Simulation summary

r2SCAN gives Zr4VCr3Ge4 in C2/m, #12 (remark: doubtful) a calculated band gap E_g of 0.00 eV. Experiment gives Sc2Se3 (Fddd) a band gap of 2.13 eV. HSE06 gives Sc2Se3 in Pnma, #62 a calculated band gap E_g of 0.92 eV. r2SCAN predicts that Rb2PdH6 in Fm-3m, #225 (at 3 GPa) has a calculated band gap E_g of 3.63 eV. PBEsol predicts that BaSrCu3O5 in Amm2, #38 (-3% biaxial strain in the (001) plane) has a calculated band gap E_g of 0.00 eV. HSE06 predicts that LaRh2GeP in I4mm, #107 has a calculated band gap E_g of 0.00 eV. HSE06 gives LaYO3 in R-3 a calculated band gap E_g of 5.52 eV. r2SCAN gives ScAlO3 in Pm-3m, #221 a calculated band gap E_g of 1.82 eV. LAK gives LuCu4In in F-43m a calculated band gap E_g of 0.00 eV.